First-principles data

Calculations on LaSnSbO6 [P312] with r2SCAN yield a formation energy per atom of -2.35 eV/atom. Calculations on Si [P6122] with r2SCAN yield a formation energy per atom of 0.07 eV/atom.